Calculated properties

Br2PoSr2 (P-3m1) by r2SCAN+rVV10 -> shortest Sr–Br bond length 3.09 Å, shortest Sr–Po bond length 3.45 Å
AuSb2Tl5 (R-3m) by r2SCAN+rVV10 -> shortest Au–Sb bond length 2.67 Å, shortest Tl–Sb bond length 3.18 Å, shortest Au–Tl bond length 3.29 Å, shortest Tl–Tl bond length 3.49 Å
AlSe2Y4 (Cmcm) by r2SCAN+rVV10 -> shortest Y–Se bond length 2.79 Å, shortest Y–Al bond length 3.00 Å
O6ScYb3 (R-3) by DFT (r2SCAN) -> shortest Sc–O bond length 2.09 Å, shortest Yb–O bond length 2.18 Å
C6H20FeN14O8 (P-1) by r2SCAN+rVV10 -> shortest O–H bond length 0.97 Å, shortest C–H bond length 1.08 Å, shortest C–N bond length 1.30 Å, shortest N–N bond length 1.31 Å, shortest Fe–O bond length 2.08 Å
F8Ra2Re (C2/m) by DFT (r2SCAN) -> shortest Re–F bond length 1.94 Å, shortest Ra–F bond length 2.64 Å
Nb2Ta4W3 (P-3m1) by DFT (r2SCAN) -> shortest Nb–W bond length 2.72 Å, shortest Ta–W bond length 2.78 Å
C4CoY3 (Immm) by DFT (r2SCAN) -> shortest C–C bond length 1.41 Å, shortest Co–C bond length 2.32 Å, shortest Y–C bond length 2.54 Å
double perovskite Ca2FeO6W by r2SCAN+U -> shortest W–O bond length 1.92 Å, shortest Fe–O bond length 2.06 Å, shortest Ca–O bond length 2.33 Å
La5Sn3N (C2/m) by DFT (r2SCAN) -> shortest La–N bond length 2.61 Å, shortest La–Sn bond length 3.30 Å
ThPaN3 (Pnma) by DFT (r2SCAN) -> shortest Pa–N bond length 2.24 Å, shortest Th–N bond length 2.36 Å
CsZnNpSe3 (Cmcm) by r2SCAN+rVV10 -> shortest Zn–Se bond length 2.43 Å, shortest Np–Se bond length 2.93 Å, shortest Cs–Se bond length 3.61 Å
MgNi3B (Pm-3m) by DFT (r2SCAN) -> shortest Ni–B bond length 1.91 Å, shortest Mg–Ni bond length 2.71 Å
BaCaGaIn (F-43m) by DFT (r2SCAN) -> shortest Ba–Ga bond length 3.45 Å, shortest Ba–In bond length 3.45 Å, shortest Ca–In bond length 3.45 Å
MgMnRbTe3 (P2_1/m) by r2SCAN+rVV10 -> shortest Mn–Te bond length 2.74 Å, shortest Mg–Te bond length 2.75 Å, shortest Rb–Te bond length 3.63 Å
AmO5Te (P-1) by DFT (r2SCAN) -> shortest Te–O bond length 1.88 Å, shortest Am–O bond length 2.10 Å
Ag3NaTe4Zr (P-43m) by r2SCAN+rVV10 -> shortest Zr–Te bond length 2.75 Å, shortest Ag–Te bond length 2.82 Å, shortest Na–Te bond length 2.97 Å
BeHfS5Sr2 (Cmc2_1) by DFT (r2SCAN) -> shortest Be–S bond length 2.03 Å, shortest Hf–S bond length 2.49 Å, shortest Sr–S bond length 2.90 Å
Cl5Cs2ORh (Cmcm) by r2SCAN+rVV10 -> shortest Rh–O bond length 1.76 Å, shortest Rh–Cl bond length 2.35 Å, shortest Cs–Cl bond length 3.46 Å
Ce2InK3S6 (C2/m) by r2SCAN+rVV10 -> shortest In–S bond length 2.71 Å, shortest Ce–S bond length 2.86 Å, shortest K–S bond length 3.15 Å
AuCHf2 (Cmcm) by DFT (r2SCAN) -> shortest Hf–C bond length 2.26 Å, shortest Au–Au bond length 2.78 Å
AuCu4Pd5 (P4/mmm) by DFT (r2SCAN) -> shortest Pd–Cu bond length 2.57 Å, shortest Pd–Au bond length 2.80 Å
CrIr2Pd (R-3m) by DFT (r2SCAN) -> shortest Cr–Ir bond length 2.59 Å, shortest Pd–Pd bond length 2.72 Å
Y2RuRh (P4/mmm) by DFT (r2SCAN) -> shortest Y–Ru bond length 2.93 Å, shortest Y–Rh bond length 2.96 Å